Computed values

With DD-RSH-CAM with spin-orbit coupling, we obtain for tetragonal HgInGaSnP4 (I-4) a calculated excess of the smallest direct bandgap over the fundamental bandgap at the DD-RSH-CAM level of 0.00 eV.